Crystal  Symmetry  Functional  Result
Pt8In  I4/mmm, tetragonal  r2SCAN  particle elongation (Gibbs–Wulff construction) 1.02; flatness of the minimum-surface-energy crystal shape 1; fractional area of the dominant set of symmetry-equivalent faces on the Wulff polyhedron 53.1 %; weighted surface energy γ̄ (Wulff shape) 1.66 J m-2; E_f of a 5 nm nanoparticle 0.015 eV per atom; equilibrium morphology sphericity 0.94
HfNiBi  F-43m, cubic  r2SCAN  enthalpy of formation -0.2 eV per atom
Ga2TeS2  I4_1md, tetragonal  r2SCAN+rVV10  compression modulus 33 GPa
Hf4NbN4(310) slab  I4/m, tetragonal  r2SCAN  non-dissociative NH3 adsorption energy with the r2SCAN functional -0.98 eV